Crystal & Space group & System & Method & Remark & Result \\
\hline
Ag$_4$Zn$_5$Al(110) surface & No. 123 & 3.9 Å thick film & HISS & doubtful: it includes the strain energy of another functional's geometry & specific surface energy 0.93 J m⁻² \\
Mo3RuCN & C2 & - & r²SCAN & - & average DOS within approximately ±0.4 eV of the Fermi level 0.633 states/eV per atom \\
Si$_{11}$C & No. 115 & neutral silicon vacancy defect (VSi) (site 5 of 6), simulation box of 48 atoms & r²SCAN & - & average DOS within approximately ±0.4 eV of the Fermi level 0.117 states/eV per atom \\
Ca$_3$Cu$_2$Ga$_9$ & No. 12 & neutral gallium vacancy defect (VGa) (8-fold site), relative to the pure elements, supercell of 28 atoms & r2SCAN+D3(BJ) & - & formation energy E$_f$ 1.39 eV \\
CaFe$_3$O$_4$ & No. 221 & - & HSE06 & doubtful & calculated bandgap 1.53 eV \\
MgCdS2 & R3m & (11-20) surface, 4.1 Å film & r2SCAN+D3(BJ)-ATM & - & calculated bandgap 3.15 eV \\
Ti$_2$Ir$_2$Co$_2$ZnAl & No. 115 & neutral antisite zinc on the aluminum sublattice (ZnAl), relative to the pure elements, supercell of 32 atoms & r²SCAN & - & formation energy E$_f$ 1.42 eV \\
In$_2$FeRuGa$_2$ & No. 38 & - & PBEsol & - & average DOS within approximately ±0.4 eV of the Fermi level 0.611 states/eV per atom; spin polarisation of the electronic states near the Fermi level 10.30 %; maximum spin magnetic moment on a single atom 0.553 μ_B \\
chromium gallium carbide MAX phase & - & - & PBEsol+SOC & - & average DOS within approximately ±0.4 eV of the Fermi level 0.903 states/eV per atom \\
ZrSnS$_2$Se$_2$ & No. 31 & sheet, 1 monolayer & HISS & doubtful & electron affinity χ 5.98 eV \\
Al$_8$C$_2$S$_3$O$_5$ & No. 1 & - & AM05 & doubtful: it includes the strain energy of another functional's geometry & mixing enthalpy with respect to Cmc21 Al$_4$CO$_4$ and Cmc21 Al$_4$CS$_4$ 80.64 meV per atom \\
Ti3Bi & C2/c & Hf substituting for Ti (10-fold site), 1 in 24 & N12 & - & average DOS within approximately ±0.4 eV of the Fermi level 1.160 states/eV per atom \\
Li$_2$GeSO$_2$ & No. 9 & - & PBEsol0 & - & calculated bandgap 3.18 eV \\
FeNi$_5$ & No. 38 & platinum substituting for iron (PtFe), on 1 of 6 sublattice sites & r²SCAN & - & lattice parameter along the a axis 4.059 Å; lattice constant b 2.483 Å; length of lattice vector c 12.92 Å; average distance from the impurity site to the 12 nearest atoms 2.530 Å; ΔV/V (per-atom volumes) 1.297 % \\
La3Pt4Ge2 & C2/m & (110) surface, 8.0 Å film & BEEF-vdW & - & average DOS within approximately ±0.2 eV of the Fermi level 0.726 states/eV per atom \\
BaIrIn$_2$(001) surface & No. 63 & 12.1 Å thick film & r²SCAN & - & specific surface energy 0.81 J m⁻² \\